Task: estimate the r²SCAN result for ScRuRhGa in Pmmm, no. 47 (remark: metallic, and in good metals electrons carry most of the heat).
Answer: bulk over shear modulus 2.30, longitudinal sound speed 5.66 km/s, transverse sound speed 2.97 km/s, mean sound speed 3.32 km/s, Debye temperature 403 K and minimum lattice thermal conductivity 1.1 W/(m K)

Task: estimate the r²SCAN result for Mg3Au2In3 in P-62m, no. 189.
Answer: plasma frequency 6.95 eV, rms Fermi velocity 10.9 ×10⁵ m/s, resistivity times mean free path 11.6 ×10⁻¹⁶ Ω m², lowest plasma frequency 6.73 eV, highest plasma frequency 7.37 eV and resistivity times mean free path along best axis 10.4 ×10⁻¹⁶ Ω m²

Task: estimate the r²SCAN result for LaSc2Zr in P4/mmm, no. 123.
Answer: nearest neighbours (Sc–Zr) 3.18 Å and nearest neighbours (La–La) 3.33 Å

Task: estimate the r²SCAN result for LaNiZn2Ga in Imm2, no. 44.
Answer: width of hyperbolic range 0.00 eV and mean interband ε2 from 800 to 2500 nm 44

Q: What does r²SCAN give for Sr2Al2Si3 in C2/m, no. 12?
A: The states at the Fermi level per eV per atom of its element (Sr 4d) is 0.23, the states at the Fermi level per eV per atom of its element (Al 3p) is 0.093 and the states at the Fermi level per eV per atom of its element (Si 3p) is 0.56.

Task: estimate the r²SCAN result for YCu2Ge2 in I4/mmm, no. 139.
Answer: reflectance (450 nm) 49 %, reflectance (550 nm) 47 %, reflectance (633 nm) 50 % and reflectance (650 nm) 51 %

Task: estimate the r²SCAN result for MgZrAgIn in Pmmm, no. 47.
Answer: plasma frequency 4.21 eV, rms Fermi velocity 5.11 ×10⁵ m/s, resistivity times mean free path 15.4 ×10⁻¹⁶ Ω m², lowest plasma frequency 3.43 eV, highest plasma frequency 4.95 eV and resistivity times mean free path along best axis 11.9 ×10⁻¹⁶ Ω m²

Q: What does r²SCAN give for Fe4Rh3 in I4/mmm?
A: The states at the Fermi level is 0.55 per eV per atom.